{"compound": "triclinic C28H26N4O10S2", "space_group": "P-1", "method": "r2SCAN+rVV10", "formation energy from the elements [eV/atom]": -0.32}
{"compound": "Co2Nb9S6", "space_group": "P-62m", "method": "r²SCAN", "formation energy from the elements [eV/atom]": -0.87}
{"compound": "orthorhombic CaAuZn2Ga", "space_group": "Imm2", "method": "r²SCAN", "formation energy from the elements [eV/atom]": -0.46}
{"compound": "AgGa7Al3", "space_group": "P3m1", "method": "r²SCAN", "formation energy from the elements [eV/atom]": 0.11}
{"compound": "tetragonal Rh2PdCu9", "space_group": "P4/mmm", "method": "r²SCAN", "formation energy from the elements [eV/atom]": 0.00}
{"compound": "monoclinic Sc8Ni2Ag", "space_group": "C2/m", "method": "r²SCAN", "formation energy from the elements [eV/atom]": -0.17}
{"compound": "tetragonal CaNi2Sn2", "space_group": "I4/mmm", "method": "r²SCAN", "formation energy from the elements [eV/atom]": -0.36}
{"compound": "tetragonal La2GaSb4", "space_group": "P-4m2", "method": "r2SCAN+rVV10", "formation energy from the elements [eV/atom]": -0.91}